Calculated properties

dangling bond on Si back-bonded to one Ge, one O and one Si near the interface between SiO2 and Si0.5Ge0.5(001) strained to the Si lattice, 0.7 Å into the Si0.5Ge0.5 from interface 2, total charge 0, reaction: Si-H + H′2 → Si-H′ + HH′ by r2SCAN+rVV10 (remark: one path at one site in one model; the products have a lower arrangement; the same calculation in HSE06 missed its lab check) → energy of the reaction end point, taking the isolated charge-neutral passivated site plus H2(g) as zero 0.76 eV